the gas-phase dissociative electron attachment e⁻ + SiF3(NMe2) → SiF3⁻ + NMe2 was studied in ωB97M-V//ωB97X-D3(BJ) (remark: not checked against measurements), where its thermochemical threshold energy at 0 K equals 2.03 eV.
Within r2SCAN on r2SCAN+rVV10 geometries, a Cl atom (bonded to Mo) of intact adsorbed MoO2Cl2 on clean (100) surface of MgO (coverage 0.71 per nm²) (remark: a bond of the surface opens) is found to have a Bader charge of Cl (ground state) of -0.51 e.
loss of one Cl atom from adsorbed SiCl₃F to the surface, forming SiCl₂F* and Cl*, on Si-terminated Mo₅Si₃(110) was studied in rev-vdW-DF2 (remark: this method missed its lab check), where its activation barrier from the adsorbed reactant equals 0.58 eV and its energy of the transition state relative to the gas-phase reactant equals 0.19 eV.
An O atom (bonded to H and C, and to Ta of the surface) of intact adsorbed HCOOH on structurally distorted (100)-oriented cubic TaN with a bare surface (coverage 0.65 per nm²) was studied in r2SCAN on r2SCAN+rVV10 geometries (remark: the thin slab distorts; the surface is metastable, as it has a lower form; at best metastable, as a reacted form is lower), where its Bader charge of O (ground state) equals -1.17 e, its Bader charge of O (with the core hole, counting its charge) equals -0.85 e and its adsorbate's gain of Bader electrons with the core hole (which overstates the charge transfer) equals 0.59.